Crystal	System	Theory	Remark	Directionally averaged hole effective mass (harmonic mean) [m_e]
In₄Se₃S	ultrathin sheet	r2SCAN	doubtful	3.347